First-principles data

BCaLiO₃ in P6₃/m, ion: Li, by: vacancy, directions: 1 by r2SCAN (on a learned potential's structures, which DFT didn't relax again where its forces were small, with any size correction from that potential's own relaxations) -> Li vacancy migration barrier 1.46 eV
F₃LiV in R32, ion: Li, by: vacancy, directions: 1 by r2SCAN+rVV10 (on a learned potential's structures, which DFT didn't relax again where its forces were small, with any size correction from that potential's own relaxations) -> Li vacancy migration barrier 0.70 eV
trirutile LiO₆TaW, ion: Li, by: vacancy, directions: 1 by r2SCAN (on a learned potential's structures, which DFT didn't relax again where its forces were small, with any size correction from that potential's own relaxations) -> Li vacancy migration barrier 0.45 eV
AlF₆LiMg in P2, ion: Li, by: vacancy, directions: 1 by r2SCAN (on a learned potential's structures, which DFT didn't relax again where its forces were small, with any size correction from that potential's own relaxations) -> Li vacancy migration barrier 0.56 eV
LiGaI3 in C2/m, ion: Li, by: vacancy, directions: 1 by r2SCAN+rVV10 (on a learned potential's structures, which DFT didn't relax again where its forces were small, with any size correction from that potential's own relaxations) -> Li vacancy migration barrier 0.46 eV